DFT results

The reaction Al(hfac)2* + F* → Al vacancy + AlF(hfac)2(g) at a top Al atom (originally bonded to 2 O and 2 F) on amorphous Al2O3 with 7.2 F per nm² (1.11 nm² cell) was studied in ωB97M-V//r²SCAN+rVV10 (remark: not checked against measurements; a state may be metastable; crowded by its periodic images; one patch of a glass that a learned potential made; the surface is metastable, as it has a lower form), where its E_des of the etch product equals 2.92 eV.

the decomposition of adsorbed SiH2I2 to adsorbed SiHI2 and adsorbed H on silicon-terminated tetragonal MoSi2(112) with 16.9 extra silicon atoms preadsorbed per square nanometer (slab area 1.24 × 10⁻¹⁴ cm² per cell) was studied in harmonic transition-state theory on r²SCAN+rVV10//rev-vdW-DF2 (remark: the same calculation in rev-vdW-DF2 missed its lab check on clean surfaces' barriers; the surface itself rearranges; the layer rearranges into a lower form than its reference; the layer has a lower arrangement that the search missed; counts from the reactant's rearranged layer; a lower path, on which other bonds change too, may exist), where its log10 kf(200 °C) in s⁻¹ equals 9.5, its log10 kf(300 °C) in s⁻¹ equals 10.0, its log10 kf(400 °C) in s⁻¹ equals 10.4 and its lg(k_rev/s⁻¹) at 300 °C, site-normalised, unit coverages equals -3.8.

Within ωB97M-V/SMD//B3LYP-D4, the Ga(OH)2(H2O)-OGa(OH)2(H2O) cluster model of Ga2O3 at the first transition state of gallium–oxygen bond scission by H2PO4⁻ in water (3 further explicit waters, etchant at 1 mol/L, a path on which the metal first binds the new group; at this point: Ga-O forms) is found to have a WBI(Ga–O_leaving) of 0.51, an IAO atomic charge at the Ga centre of 1.37 e, a partial charge on the leaving oxygen from intrinsic atomic orbital analysis of -0.82 e and a Wiberg index for the partially formed Ga-O bond of 0.13.

Within r²SCAN+rVV10, vacancy-compensated Sc-doped Pca2₁ HfO2, Sc on 12.5% of cation sites and vacancies on 3.12% of O sites ((111) film, 0% biaxial strain, one Hf28Sc4O62 SQS) is found to have an effective coordination number of Sc of 6.1, an average length of bonds to Sc of 2.127 angstrom, an effective coordination number of Hf of 6.6, an average length of bonds to Hf of 2.126 angstrom, an effective coordination number of O of 3.4 and an average length of bonds to O of 2.126 angstrom.

Within rev-vdW-DF2, the reaction SiN(CH3)2* → N(CH3)2* + Si* on Mo(321) (remark: not checked against measurements) is found to have an energy of reaction with all species adsorbed separately of -0.83 eV.

Within ωB97M-V/SMD//B3LYP-D4, the aqueous cleavage of the Si-Si bond of Si(SiH3)(OH)2-SiH3 (a cluster model of silicon) by acid hydrolysis with H3O⁺ (3 further explicit waters, etchant at 1 mol/L, direct path with no adduct) (remark: this method missed its lab check; probably too high, as the hydronium must stay beside the bond) is found to have a ΔE_elec of the reactant complex vs. separated reactants of -34.2 kJ mol⁻¹, an electronic energy of the transition state relative to the separated reactants (Si-O forms, Si-Si breaks and 3 H transfers) of 69.4 kJ/mol and an electronic energy of the post-reaction complex with respect to the separated reactants of -133.0 kJ mol⁻¹.

Within transition-state theory on HSE06-D3(BJ)//r²SCAN+rVV10 with a CCSD(T) cluster correction, the etch step (*N)3Si(NH2) + HF(g) + H2O(g) → (*N)2SiF(NH2) + *NH + H2O(g) (HF breaking the Si-N back bond, with H2O as the proton's relay) on amorphous Si3N4 surface terminated with 4.3 NH2 and 4.3 NH per nm² (initial d(Si-N) = 1.72, 1.75, 1.77, 1.77 Å at the reacting Si, 1.77 Å bond broken, cell area 1.16 nm²) (remark: r2SCAN+rVV10 missed its lab check on barriers; a lower path may exist; its edge-sharing tetrahedra may be unusually reactive; one patch of a glass that a learned potential made; one site of one small amorphous model; the surface is metastable, as it has a lower form) is found to have a log10 of the forward rate constant (s⁻¹) at 25 °C, starting from the adsorbed reactant of -16.5, a log10 of the forward rate constant (s⁻¹) at 250 °C, starting from the adsorbed reactant of -3.6 and a log10 of the forward rate constant (s⁻¹) at 600 °C, starting from the adsorbed reactant of 3.2.

Within DFT (r2SCAN), an O atom (bonded to 1 In and 3 Zn; 3.90 Å from the defect) at interstitial H (charge -1; as H on metal; nearest metals In at 1.8 Å, In at 2.0 Å, Zn at 3.0 Å, Zn at 3.0 Å and Zn at 3.2 Å) in amorphous mixed oxide of indium, gallium and zinc in the atomic proportions 1:1:4 (remark: such values missed their lab check; a learned potential made the glass; usually not the lowest form at this charge; includes a lasting rearrangement of the glass) is found to have a ¹⁷O quadrupole coupling constant (C_Q) of 2.52 MHz and a quadrupolar asymmetry parameter ηQ of 0.64.